Computed values

MS-B86bl run on Al4CoSc3 in No. 229 finished: mean atomic volume = 18.1 A^3/atom